Calculated properties

* In3N2Sb [I-4m2]: MACE-MPA-0 (machine-learned potential) ΔHf 0.2 eV/atom
* HgPdSi2 [Cmcm]: r2SCAN (remark: doubtful: it includes the strain energy of another functional's geometry) ΔHf 0.1 eV/atom
* InBN2 [P-3m1]: rVV10 ΔHf 0.3 eV/atom
* LaScSb2O6 [R3m]: PBE ΔHf -2.4 eV/atom
* MoFeCo2P2 [P-62m]: SevenNet-0 (machine-learned potential) ΔHf -0.6 eV/atom
* InAlCdO4 [R3m]: PBEsol ΔHf -2.0 eV/atom
* NiCo3Si4 [R3]: LDA (remark: doubtful: it includes the strain energy of another functional's geometry) ΔHf -0.7 eV/atom
* CoCd2TeO6 [Fm-3m]: revTPSS (remark: doubtful: it includes the strain energy of another functional's geometry) ΔHf -0.8 eV/atom
* Sn3C5 [P-43m]: PBE+D3(BJ) (remark: doubtful: it includes the strain energy of another functional's geometry) ΔHf 1.1 eV/atom
* Heusler ZrCo2Sn [Fm-3m]: PBEsol ΔHf -0.4 eV/atom
* SnSi5C3Ge3 [Cm]: PBEsol ΔHf 0.2 eV/atom
* Ta3VC4 [C2/m]: PET-OMat-S (machine-learned potential) ΔHf -0.6 eV/atom